Calculated properties

A F vacancy in NbOF$_{3}$ (niobium oxide trifluoride) (space group Cmcm) (site 8g at 0.22 0.29 0.25) was studied in DD-RSH-CAM (remark: further charges may be stable), where its charge-state transition level (0/+1) referenced to the VBM equals 5.24 eV and its charge-state transition level (0/+1) under the CBM equals 0.61 eV.